HSE06 hybrid DFT gives the (111) surface plane of ZrPbF6 (space group Cmme) (terminated by half a layer of F, with F, half a layer of F and Pb beneath, from the bulk band edges) an ionization energy of 9.6 eV.
r2SCAN meta-GGA predicts that the (001) surface plane of AlCuPt2 (space group P4/mmm) (terminated by half a layer of CuAl, with 2 Pt beneath) has a surface energy of 2.1 J/m2.
r²SCAN+rVV10 with HSE06 band edges gives a substitutional cerium impurity at the cadmium site in Cd2Mg2Te3Se (space group C2) (remark: further charges may be stable) a transition level above valence band (+1/0) of 2.18 eV and a transition level below conduction band (+1/0) of 0.14 eV.
r²SCAN with HSE06 band edges predicts that interstitial H in Sr3ZnPdO6 (space group R-3c) (in the growth that favours it most) has a formation energy with Fermi level in mid gap of 1.16 eV.
HSE06 hybrid DFT gives a random alloy of MoTe0.515Se1.485 (space group R3m) a theoretical band gap with spin-orbit coupling of 1.37 eV, a theoretical least direct gap of 1.76 eV and a theoretical gap bowing of -0.09 eV.
r2SCAN meta-GGA predicts that a substitutional fluorine impurity at the oxygen site paired with a substitutional phosphorus impurity at the silicon site in zircon (ZrSiO4) (remark: the host may rearrange around F_O(-1)) has a binding energy (positive if they attract) (F_O(-1) + P_Si(+1) → F_O–P_Si(0)) of 1.99 eV.
r2SCAN meta-GGA gives the (10-12) surface plane of SnAuNd (space group P6_3mc) (Au-terminated, with Sn and 2 Nd beneath and, on the other side, Sn-terminated, with Au and 2 Nd beneath) a mean surface energy of 1.00 J/m² and a mean tensile surface stress averaged over directions of 1.0 N/m.
DD-RSH-CAM predicts that a tellurium-site vacancy in CaSrTeSe (space group R3m) (remark: further charges may be stable) has a transition level above valence band (+2/+1) of 1.53 eV, a transition level below conduction band (+2/+1) of 1.38 eV, a transition level above valence band (+1/0) of 2.37 eV and a transition level below conduction band (+1/0) of 0.54 eV.